DFT results

Within the Bethe-Salpeter equation for an X-ray absorption spectrum (on r2SCAN's bands), monoclinic H2OF3 (C2) is found to have a Bethe–Salpeter O 1s photoabsorption cross section at the lowest-energy peak of 7.007 Mb.